crystal  system  method  shortest bond from adsorbate N to surface Pd [Å]
(dimethylamino)trimethylsilane adsorbed on clean Pd(111)  coverage 0.95 per nm², intact  rev-vdW-DF2  2.32